First-principles data

Within DFT-HSE06, MgMnAl [Pmmm] is found to have a calculated band gap of 0.00 eV.
Within DFT-r2SCAN, TeSe3O [P1] (+1% biaxial strain in the (010) plane) is found to have a V/N of 28.1 Å^3/atom.
LaRhAs [P6_3/mmc] was studied in DFT-r2SCAN, where its crystal density equals 7.952 g/cc, its mean NN distance equals 2.720 Å, its lattice parameter a equals 4.263 Å, its lattice parameter c equals 8.404 Å and its ⟨dNN⟩ (Rh site, 3-fold coordination) equals 2.461 Å.
Pt2AuZn3 [P4/mmm] (4.5 GPa) was studied in DFT-r2SCAN (remark: without LO-TO splitting), where its maximum zone-center phonon frequency (no LO-TO splitting) equals 218 cm-1.
Ag4SnSb [C2/m] was studied in DFT-HSE06 (remark: without LO-TO splitting), where its maximum zone-center phonon frequency (no LO-TO splitting) equals 163 cm-1.
Within DFT-PBEsol, CsK2InCl6 [R3] (+1% biaxial strain in the (0001) plane) is found to have a low-frequency dielectric constant of 6.1.
Hf2ZrSe2Te4 [P3m1] (-1.6% axial strain in the [11-20] direction) was studied in rVV10, where its frequency of the lowest Γ-point optical mode (negative values denote imaginary frequencies) equals 17.27 cm-1.
Within DFT (LDA), Ga4SnSb2Te [I-42m] (8 GPa) is found to have a frequency of the lowest Γ-point optical mode (negative values denote imaginary frequencies) of 32.26 cm-1.
ZrGa2 [P6/mmm] was studied in DFT-PBEsol, where its ΔHf equals -0.55 eV per atom.
Within r²SCAN+rVV10, Hf3Sn2S5Se5 [P3m1] is found to have a ΔHf of -1.23 eV per atom.
Within LAK, CaHg2Cd2S5 [Imm2] (remark: doubtful: it includes the strain energy of another functional's geometry) is found to have a ΔHf of -0.82 eV per atom.
Within r²SCAN+rVV10, CdPbSSe [P-6m2] (in the MgPbSSe lattice) (remark: without LO-TO splitting) is found to have a maximum zone-center phonon frequency (no LO-TO splitting) of 260 cm-1.
Within DFT (LDA), Hf2IrCo3 [R-3m] is found to have an average DOS within approximately ±0.2 eV of the Fermi level of 1.302 states/eV per atom, a spin polarization ratio near the Fermi energy of -29.17 % and a maximum atom-resolved spin moment of 0.867 Bohr magnetons.
Within r²SCAN+rVV10, Y2RuNi [P4/mmm] is found to have a ΔHf of -0.36 eV per atom.
VInF3 [Pm-3m] (under biaxial strain of -3% in the (111) plane) was studied in PBE0, where its V/N equals 14.5 Å^3/atom.
Within DFT-PBEsol, ZnZrO3 (zinc zirconate) [R-3] is found to have a ΔHf of -2.61 eV per atom.
Ti3C2 [P-3m1] was studied in rev-vdW-DF2, where its average DOS within approximately ±0.2 eV of the Fermi level equals 0.651 states/eV per atom.
YPd2AlGa2 [P-3m1] was studied in DFT-r2SCAN, where its c-axis resistivity–mean free path product equals 15.01 10⁻¹⁶ Ω m².
Within DFT-HSE06, CsZnSb [R3m] is found to have a calculated band gap of 1.15 eV.
Within rVV10, Na2CdSTe [P3m1] (+2.25% shear strain between [1-100] and [0001]) is found to have a calculated minimum direct band gap of 1.104 eV.
Within DFT-PBEsol, CdZn4STe4 [I-4] is found to have a V/N of 27.0 Å^3/atom.
Within PBEsol+D3(BJ), Cu3AsTe4 [P-43m] (at 0.5 GPa) is found to have an average DOS within approximately ±0.2 eV of the Fermi level of 0.438 states/eV per atom.
RbMoTeO6 [P312] was studied in OFR2, where its V/N equals 16.7 Å^3/atom.
Pt2CuZn [Pmmm] was studied in DFT-PBEsol, where its frequency of the lowest Γ-point optical mode (negative values denote imaginary frequencies) equals 83.54 cm-1, its λ equals 0.168 and its electron mean free path at 300 K equals 24.52 nm.